## Ta4NbW (C2/m)
r²SCAN results
atomic volume: 18 Å³ per atom

## Cl1 La1 Se1 (Pnma, orthorhombic), using the LaTeCl cell parameters
LDA results
theoretical bandgap energy: 1.6 eV

## Mg1 N1 S1 Y1 (R-3m, rhombohedral)
r2SCAN+D3(BJ) results
volumetric mass density: 3.674 g/cc
mean nearest-neighbour (NN) spacing: 2.360 angstrom
cell parameter a: 3.731 angstrom
c: 35.83 angstrom
avg. NN distance at the Mg site (4 neighbors): 2.204 angstrom

## Cs1 Hf1 Li2 Rb1 Se4 (P2, monoclinic)
PBEsol results
remark: without LO-TO splitting
highest Γ-point phonon frequency: 400 cm-1

## Al1 In1 K2 O4 (P2/m, monoclinic)
SevenNet-0 (machine-learned potential) results
G_Hill: 50.79 GPa
Young's modulus (Voigt–Reuss–Hill average): 130.6 GPa
ν_VRH: 0.285
longitudinal wave velocity of the polycrystalline aggregate: 6.181 km s⁻¹
shear sound speed (polycrystalline): 3.388 km s⁻¹
θD from elastic constants: 474.4 K

## Cd1 Mg2 Se6 Zn3 (P1, triclinic)
PBEsol results
atomic volume: 25 Å³ per atom

## Ag2 In1 Lu1 (Fm-3m, cubic)
SCAN results
ΔEf: -0.4 eV atom⁻¹

## Cs2 H4 K1 Rb1 (P4/mmm, tetragonal)
LDA results
remark: doubtful: the cell and its end members may not have kept one structure
energy of mixing ΔE_mix (reference states: Rb3KH4 and Cs3KH4, both in space group Pm-3m): 8.493 meV/atom

## Ca1 Hf2 O7 Zr1 (C2, monoclinic), under biaxial strain of +1% in the (001) plane
LMBJ results
theoretical bandgap energy: 6.0 eV

## Mg1 N2 Sn1 (I-42d, tetragonal)
PBEsol on HSE06 bands+SOC results
orientation-averaged electron mobility at room temperature: 1017 cm2/V·s
basal-plane electron mobility at room temperature: 1028 cm2/V·s
electron mobility along the c axis at room temperature: 994.3 cm2/V·s
longitudinal electron mobility (parallel to stress, 300 K): 1028 cm2/V·s
average electron mobility perpendicular to the stress at room temperature: 1011 cm2/V·s

## La3 S3 Sc2 Se3 Y1 (Cm, monoclinic)
PET-OMAD-S (machine-learned potential) results
atomic volume: 23 Å³ per atom

## Ag2 Ca1 Zr2 (I4/mmm, tetragonal)
HSE06 results
theoretical bandgap energy: 0.0 eV

## Ga2 S1 Te1 (R3m, rhombohedral)
LDA+SOC results
remark: doubtful: it includes the strain energy of another functional's geometry
ΔEf: -0.4 eV atom⁻¹

## β-InSe, +1% uniaxial strain parallel to [1-100]
r2SCAN+D3(BJ) results
lowest optical phonon frequency at Γ (imaginary shown as negative): 16.38 cm-1

## Hf1 Pt1 Si1 (Pnma, orthorhombic)
PBEsol results
remark: without LO-TO splitting
highest Γ-point phonon frequency: 400 cm-1

## Br4 Ga1 I2 Mg1 Tl1 (C2, monoclinic)
PET-OMAD-S+D3(BJ) (machine-learned potential) results
lowest optical phonon frequency at Γ (imaginary shown as negative): 26.67 cm-1